Simulation summary

Formula	Space group	experimental value	Theory	Result
PtCuZn2	I4/mmm	-	r2SCAN+rVV10	density 12.22 g/cc; E_compound − E_competing phases -12 meV atom⁻¹; energy of cohesion 3.80 eV per atom; density of states at the Fermi level 0.29 per eV per atom
CdAg₂Ba₂Te₂SeF₂	Imm2	-	r²SCAN	density 6.17 g/cc; energy of cohesion 3.82 eV per atom
spinel Ti₂LiO₄	Fd3̄m	-	r²SCAN	density 3.75 g/cc; E_compound − E_competing phases -11 meV atom⁻¹; energy of cohesion 6.29 eV per atom; density of states at the Fermi level 0.28 per eV per atom
Zn5I2O12	R-3	-	r²SCAN	density 6.11 g/cc; E_compound − E_competing phases -14 meV atom⁻¹; energy of cohesion 3.32 eV per atom
Sc₁₅GdO₂₄	C2	-	r²SCAN	density 4.16 g/cc; E_compound − E_competing phases 13 meV atom⁻¹; energy of cohesion 7.15 eV per atom
Sr₈Ca₈Y₇Ru₈O₄₈B	P1	-	r²SCAN	density 5.10 g/cc; E_compound − E_competing phases 39 meV atom⁻¹; energy of cohesion 5.83 eV per atom
InAs₃O₉	R3̄m	-	r2SCAN+rVV10	density 5.70 g/cc; E_compound − E_competing phases -11 meV atom⁻¹; energy of cohesion 4.34 eV per atom
TaTiC	I4₁md	-	r²SCAN	density 9.69 g/cc; E_compound − E_competing phases 113 meV atom⁻¹; energy of cohesion 7.37 eV per atom; density of states at the Fermi level 0.41 per eV per atom
PtIr	P4/nmm	-	r²SCAN	density 21.83 g/cc; E_compound − E_competing phases 12 meV atom⁻¹; energy of cohesion 6.36 eV per atom; density of states at the Fermi level 1.16 per eV per atom
barium pyroborate (Ba₂B₂O₅)	P2₁	-	r²SCAN	density 4.37 g/cc; E_compound − E_competing phases 5 meV atom⁻¹; energy of cohesion 6.38 eV per atom
beta-sodium gallate	-	density 3.91 g/cm³ (β-NaFeO2 type)	r2SCAN+rVV10	density 4.00 g/cc; E_compound − E_competing phases 11 meV atom⁻¹; energy of cohesion 4.55 eV per atom
Ir₂Co	P6₃/mmc	-	r²SCAN	density 18.47 g/cc; E_compound − E_competing phases 15 meV atom⁻¹; energy of cohesion 6.31 eV per atom; density of states at the Fermi level 0.74 per eV per atom
Y₃ScO₈	C2/m	-	r2SCAN+rVV10	density 4.91 g/cc; energy of cohesion 6.53 eV per atom
zircon-type AmSiO₄	-	-	r²SCAN	density 7.40 g/cc; E_compound − E_competing phases 90 meV atom⁻¹; energy of cohesion 6.02 eV per atom
LaSbS₃	Pna2₁	-	r²SCAN	density 4.62 g/cc; E_compound − E_competing phases 22 meV atom⁻¹; energy of cohesion 4.44 eV per atom
CsTa7Mo6N18	P-62m	-	r2SCAN+rVV10	density 9.22 g/cc; energy of cohesion 6.56 eV per atom; density of states at the Fermi level 0.363 per eV per atom
Au₄La₂K	I4/mmm	-	GGA-PBEsol	density 9.96 g/cc; E_compound − E_competing phases 78 meV atom⁻¹; density of states at the Fermi level 0.46 per eV per atom
VBO4	C2/c	-	r²SCAN	density 2.77 g/cc; E_compound − E_competing phases 26 meV atom⁻¹; energy of cohesion 6.18 eV per atom
TiSi39C40	Cm	-	OFR2	density 3.21 g/cc
Mg₅TeSe₄	R3̄m	-	r²SCAN	density 4.34 g/cc; energy of cohesion 3.44 eV per atom
Th₂CAs	R3̄m	-	r2SCAN+rVV10	density 9.98 g/cc; energy of cohesion 6.89 eV per atom; density of states at the Fermi level 0.448 per eV per atom
Y₂SeS₂	Ibca	-	r2SCAN+rVV10	density 4.03 g/cc; E_compound − E_competing phases 25 meV atom⁻¹; energy of cohesion 5.83 eV per atom
Ca₃SrSiTe₂	C2	-	r2SCAN+rVV10	density 3.87 g/cc; E_compound − E_competing phases 85 meV atom⁻¹; energy of cohesion 3.92 eV per atom
PaAlBr₆Cl₂	P1	-	r²SCAN	density 3.77 g/cc; energy of cohesion 3.65 eV per atom
Pa₅N₇Te₃	P4/nmm	-	r²SCAN	density 10.14 g/cc; E_compound − E_competing phases 12 meV atom⁻¹; energy of cohesion 6.53 eV per atom; density of states at the Fermi level 0.31 per eV per atom
magnesium germanium phosphide (MgGeP₂)	I4̄2d	MgGeP2 (sphalerite, F-43m): density 2.92 g/cm³ (298 K, X-ray)	r²SCAN	density 2.99 g/cc; E_compound − E_competing phases 5 meV atom⁻¹; energy of cohesion 3.50 eV per atom
Mg₂Lu	P4/nmm	-	r²SCAN	density 5.00 g/cc; E_compound − E_competing phases 17 meV atom⁻¹; energy of cohesion 2.62 eV per atom; density of states at the Fermi level 0.46 per eV per atom
Rb2O2	Immm	density 3.8 g/cm³	r²SCAN	density 3.81 g/cc; E_compound − E_competing phases -93 meV atom⁻¹; energy of cohesion 2.92 eV per atom
Mo₃Ge₂Si₄	I4/mmm	-	r²SCAN	density 7.23 g/cc; E_compound − E_competing phases 32 meV atom⁻¹; energy of cohesion 5.14 eV per atom; density of states at the Fermi level 0.07 per eV per atom
RhPdTe₂	P3̄m1	-	r²SCAN	density 9.20 g/cc; E_compound − E_competing phases 52 meV atom⁻¹; energy of cohesion 3.88 eV per atom; density of states at the Fermi level 0.54 per eV per atom
RbBa6SrBi3Te3	R3	-	r2SCAN+rVV10	density 5.77 g/cc; E_compound − E_competing phases 30 meV atom⁻¹; energy of cohesion 3.74 eV per atom
BeZn₂HgTe₄	P4̄2m	-	r²SCAN	density 6.19 g/cc; E_compound − E_competing phases 30 meV atom⁻¹; energy of cohesion 2.46 eV per atom